Calculated properties

1. Mg₃RhZn₈ in R3m: DFT (PBEsol) shear modulus (Hill average) 57.94 GPa, Young's modulus (Hill average) 144.2 GPa, elastic constant C11 169.4 GPa, elastic constant C12 61.94 GPa, elastic constant C13 51.78 GPa, elastic constant C33 177.5 GPa
2. Hg2Zn2SeTe3 in P3m1: PET-OMAD-S (machine-learned potential) shear modulus (Hill average) 16.88 GPa, Young's modulus (Hill average) 45.10 GPa, elastic constant C11 68.67 GPa, elastic constant C12 38.74 GPa, elastic constant C13 27.04 GPa, elastic constant C33 90.47 GPa
3. SrGeF in R-3m: PET-MAD-S 1.6 (machine-learned potential) shear modulus (Hill average) 36.54 GPa, Young's modulus (Hill average) 91.15 GPa, elastic constant C11 110.1 GPa, elastic constant C12 37.23 GPa, elastic constant C13 35.61 GPa, elastic constant C33 104.3 GPa
4. Ca₂MoO₅ in C2: DFT (PBEsol) shear modulus (Hill average) 30.35 GPa, Young's modulus (Hill average) 80.78 GPa, Poisson's ratio (Hill average) 0.331, longitudinal speed of sound in a polycrystal 5.779 km/s, transverse speed of sound in a polycrystal 2.906 km/s
5. Nb₄Co₄Ga₂SbAs in I4̄: MACE-MPA-0 (machine-learned potential) shear modulus (Hill average) 75.08 GPa, Young's modulus (Hill average) 197.3 GPa, highest zone-centre vibration of the computed cell 250.0 cm⁻¹, energy of mixing from Nb2Co2GaSb and Nb2Co2GaAs in the I-42d structure 2.591 meV/atom, Poisson's ratio (Hill average) 0.314, longitudinal speed of sound in a polycrystal 5.873 km/s
6. Ag₂Zn₂TeO₆ in C2/m: MACE-MPA-0 (machine-learned potential) shear modulus (Hill average) 22.45 GPa, Young's modulus (Hill average) 60.55 GPa, Poisson's ratio (Hill average) 0.349, longitudinal speed of sound in a polycrystal 4.087 km/s, transverse speed of sound in a polycrystal 1.969 km/s, elastic Debye temperature 268.0 K
7. Al₄N₃P in Pm: SevenNet-l3i5 (machine-learned potential) shear modulus (Hill average) 68.03 GPa, Young's modulus (Hill average) 177.7 GPa, Poisson's ratio (Hill average) 0.306, Vickers hardness (empirical estimate) 10.27 GPa, longitudinal speed of sound in a polycrystal 9.007 km/s, transverse speed of sound in a polycrystal 4.762 km/s
8. CsMgAgS₂ in Cmme: MACE-MPA-0+D3(BJ) (machine-learned potential) shear modulus (Hill average) 10.32 GPa, Young's modulus (Hill average) 26.33 GPa, Poisson's ratio (Hill average) 0.276, longitudinal speed of sound in a polycrystal 2.869 km/s, transverse speed of sound in a polycrystal 1.597 km/s, elastic Debye temperature 176.4 K